Calculated properties

r2SCAN+D3(BJ) gives monoclinic TiSn<sub>2</sub>Se<sub>6</sub> (C2/m) (-1.2% strain applied along the [010] axis) an E(ε) − E(0) of 1.252 meV/atom and an axial stress under uniaxial loading (tensile positive) of -1.258 GPa.